Crystal & Symmetry & Method & Strongest infrared line [cm-1] & Strongest infrared line's intensity [km/mol] & Total infrared intensity [km/mol] & Highest polar longitudinal frequency [cm-1] \\
\hline
BaLaAuS3 (barium lanthanum gold sulfide) & Cmcm & r2SCAN+rVV10 and r2SCAN & 167 & 785 & 2208 & 280 \\